First-principles data

## ordered Zr$_{0.75}$Ti$_{0.25}$O$_2$ (I$\bar{4}$2m, No. 121)
DFT (LDA) results
mean atomic volume: 10.7 Å³/atom

## MnS (R-3m), neutral C interstitial, 28-atom cell, Mn-rich
DFT-PBE results
E$_{form}$: 3.19 eV

## Ba$_2$Ag$_2$PBi (P$\bar{6}$m2, No. 187)
r2SCAN+D4 results
remark: doubtful
D(E) averaged from about 0.4 eV below to about 0.4 eV above E$_F$: 0.086 states/eV per atom

## galena (lead sulfide) (Fm$\bar{3}$m, No. 225), (001) surface plane, 18.0 Å thick film
WC results
ionization energy: 4.45 eV
experimental value: PbS (Fm-3m): ionisation energy = 5 eV (photoemission threshold)

## Co$_2$Pd, (001) slab, ~12 Å thick ({110} of the parent cubic lattice), outermost Co replaced by Ni
DFT-PBEsol results
net spin moment: 1.05 Bohr magnetons per atom

## ordered GaSe$_{0.5}$S$_{0.5}$(110) slab (Pmn2$_1$, No. 31), 10.4 Å thick film
PBE0@PBE results
computed direct band gap: 2.897 eV

## K (Im-3m)
DFT-r2SCAN results
D(E) averaged from about 0.4 eV below to about 0.4 eV above E$_F$: 0.739 states/eV per atom

## Ce2TeI2 (R-3m), sheet, 1 layer
PET-OMat-S (machine-learned potential) results
remark: doubtful: it includes the strain energy of another functional's geometry
heat of formation: -1.41 eV per atom

## YSc2InN4 (I-4m2)
CHGNet 0.3.0+D3(BJ) (machine-learned potential) results
mean atomic volume: 12.4 Å³/atom

## FeSi-type rhodium silicide, v$_\text{Rh}$ (q = 0) center, 32-atom host supercell, Si-rich regime
DFT-r2SCAN results
remark: doubtful
E$_{form}$: 0.25 eV

## zirconia (ZrO$_2$) (Pca2$_1$, No. 29), (100) surface plane, 10.5 Å thick film
DFT (LDA) results
E$_{vac}$ − E$_{CBM}$: 4.29 eV
experimental value: ZrO2 (phase not stated): electron affinity = 2.07 eV

## RuMo(11$\bar{2}$0) slab (R$\bar{3}$m, No. 166), 6.9 Å thick film
PET-OMat-S (machine-learned potential) results
surface energy: 2.50 J/m²

## parascandolaite (potassium magnesium fluoride), Cs$_\text{K}$ center, sublattice concentration 1/7
DFT (LDA) results
computed largest E$_g$ near the Fermi energy: 7.053 eV
computed highest occupied to lowest unoccupied eigenvalue gap: 7.053 eV

## ordered Sn$_{0.25}$Ge$_{0.75}$(11$\bar{2}$0) slab (P3m1, No. 156), H-terminated 4.2 Å slab
DFT-r2SCAN results
ionization energy: 5.52 eV

## ordered HgS$_{0.5}$Te$_{0.5}$ (R3m, No. 160), Se$_\text{Te}$ center, sublattice concentration 1/7
DFT-PBE results
remark: doubtful
D(E) averaged from about 0.4 eV below to about 0.4 eV above E$_F$: 0.082 states/eV per atom

## Ta$_3$VO$_8$ (Cmmm, No. 65)
WC results
D(E) averaged from about 0.4 eV below to about 0.4 eV above E$_F$: 0.392 states/eV per atom
DOS spin polarization near E$_F$: 23.93 %
largest local spin magnetic moment μ$_{spin}$: 2.236 Bohr magnetons